Computed values

compound, space group, system, functional, remark, highest zone-center phonon [cm⁻¹]
La3SbBiAs, C2/c, at 1 GPa, PBEsol, without LO-TO splitting, 152
TaNbTi2C3, R3m, -, PBEsol, without LO-TO splitting, 697
Pb4SSe2Te, R3m, -, SevenNet-0 (machine-learned potential), without LO-TO splitting, 180
Sr2Mn2OTe2F2, I4/mmm, -1% uniaxial strain along [110], CHGNet 0.3.0 (machine-learned potential), without LO-TO splitting, 324